{"formula": "Si3N4", "case": "N PKA, β-Si3N4 structure, on a threefold axis, bonded to 3 Si, 182-atom cell at 0 K, kicked along [-0.96 1 -0.04 0.97], 15° from pointing at a bonded neighbour, on a line that passes 0.5 Å from the Si atom 1.7 Å ahead", "xc": "r2SCAN molecular dynamics", "remark": "not checked against measurements; from the kinematics of one head-on collision with a free atom", "minimum Xe ion energy to give the threshold recoil (for any lasting damage) [eV]": 118, "minimum electron energy to give the threshold recoil (for any lasting damage) [keV]": 216}
{"formula": "clean (001) surface of Si0.5Ge0.5, 2×1-reconstructed", "case": "gain peak (mostly the Si-H stretch of SiH3 bonded to Si; the higher in wavenumber of 2 such) in the infrared difference spectrum (after less before, reacting groups only, field normal to the surface, 20 cm-1 line width) of the step Si2H6(g) → Si2H5* + H* (at the two atoms of one dimer (bare Si and bare Si)), 2.5 nm² cell", "xc": "r2SCAN+rVV10", "remark": "not checked against measurements; the product may have lower forms", "infrared intensity gained (per cell, as that of one line of the same height) [km/mol]": 48}
{"formula": "rutile GeO2", "case": "Ga_Ge, charge 0, spin 1/2, about Cs symmetry, nucleus: Ge with 6 O at 1.83 to 1.97 Å, 1.97 Å from the atom with the most spin", "xc": "r2SCAN on HSE06 geometries", "quadrupole coupling eQVzz/h of ⁷³Ge [MHz]": 18.5, "net spin on the atom (in its Voronoi cell) [electrons]": -0.007}
{"formula": "Be-substituted Ge (Fd-3m, dopant site fraction 3.12%, dopant density 1.4×10²¹ cm⁻³)", "case": "periodic array of neutral dopants, at the undoped r2SCAN lattice, no spin-orbit coupling, conduction band edge taken at L", "xc": "TASK on r2SCAN geometries", "remark": "not checked against measurements", "Fermi level below the valence band edge (undoped host with as many holes in rigid bands) [eV]": 0.796, "density of states at the Fermi level (undoped host with as many holes in rigid bands) [per eV per cm³]": 6.4e+21}
{"formula": "o-HfO2", "sg": "Pca21, No. 29", "case": "C_O–C_O, charge +4, at a 4-fold site of O, C1 symmetry, local vibrational mode: the 2nd highest of 4", "xc": "HSE06 at r2SCAN's lattice", "remark": "its lab check passed, but had no case like this", "harmonic wavenumber [cm-1]": 1164}
{"formula": "HF-modified AlN(0001) (8.0 HF adsorbed per nm², top Al initially 75% OH-capped and 25% H2O-capped)", "case": "1.00 nm² cell", "xc": "r2SCAN+rVV10", "remark": "a rebuilt layer, which a real surface needn't reach; from a provisional projection; the polar slab has an unscreened field; the starting surface has a lower form", "mean ICOHP of the intact back bonds to N before the modification (surface Al bonded to 1 F of the added atoms) [eV]": -5.79, "mean ICOHP of the intact back bonds to N after the modification (surface Al bonded to 1 F of the added atoms) [eV]": -5.51}
{"formula": "gas-phase reaction Ru(C2H5)Cp(CO)2 + Si(OH)2(OSiH3)2 → Ru(OSi(OH)(OSiH3)2)Cp(CO)2 + C2H6", "case": "second reactant: a molecular model of a geminal silanol; surface modeled: silica", "xc": "r2SCAN-D4//ωB97X-D3(BJ)", "remark": "not checked against measurements", "reaction enthalpy at 298 K [kJ/mol]": -22.8}
{"formula": "a-In-Ga-O (cation ratio In:Ga = 1:2)", "case": "O atom (bonded to 2 In and 1 Ga; 3.77 Å from the defect) at an O vacancy (charge 0; the missing O was bonded to 2 In and 1 Ga; nearest metals In at 1.8 Å, Ga at 1.8 Å, In at 2.5 Å, Ga at 3.6 Å and Ga at 3.6 Å)", "xc": "r2SCAN", "remark": "such values missed their lab check; a learned potential made the glass", "quadrupole coupling C_Q of ¹⁷O [MHz]": 4.27, "field-gradient asymmetry η": 0.42}